When a Cl atom (in Cl4Ta; bonded to Ta, and to W of the surface; one of 3 alike) of reacted TaCl5 (split into Cl4Ta (on W) and Cl (on W)) on clean (110) surface of tungsten (θ = 0.88 nm⁻²) is calculated with r2SCAN+rVV10 (remark: other products may be lower), the bond distance R(Cl–Ta) is 2.46 Å, the adsorbate–substrate bond distance d(Cl–W) is 2.51 Å and the height along the surface normal, measured from the adsorbate-free slab's topmost heavy atom is 2.6 Å.
We ran r2SCAN+rVV10 on a Cl atom (bonded to Ta) of intact adsorbed TaCl5 on clean (0001) surface of ruthenium (θ = 0.99 nm⁻²) and found that its bond distance R(Cl–Ta) is 2.36 Å and its height along the surface normal, measured from the adsorbate-free slab's topmost heavy atom is 4.5 Å.
We ran r2SCAN+rVV10 on a Cl atom (in Cl3Ta; bonded to Ta) of reacted TaCl5 (split into Cl3Ta (on Co and Si), Cl (on Si) and Cl (on Co and Si)) on clean CoSi$_2$(111) with the surface stacking sequence Si/Co/Si (θ = 0.91 nm⁻²) (remark: other products may be lower) and found that its bond distance R(Cl–Ta) is 2.31 Å and its height along the surface normal, measured from the adsorbate-free slab's topmost heavy atom is 3.3 Å.
We ran r2SCAN+rVV10 on a Cl atom (bonded to Ta, and to 2 Mo of the surface; one of 2 alike) of intact adsorbed TaCl5 on O-covered Mo(110) (0.50 ML, threefold sites, 2×1) (θ = 0.89 nm⁻²) (remark: at best metastable, as a reacted form is lower) and found that its bond distance R(Cl–Ta) is 2.56 Å, its minimum adsorbate–substrate bond length d(Cl–Mo) is 2.70 Å, its maximum Cl–Mo bond distance to the substrate is 2.75 Å and its height along the surface normal, measured from the adsorbate-free slab's topmost heavy atom is 1.3 Å.